SevenNet-l3i5 (machine-learned potential) run on CoNiSi2 (space group Pmn21, orthorhombic) (remark: doubtful: it relaxed to a cell whose proportions differ from the given one's by over 8%) finished: volume = 12 Å³ per atom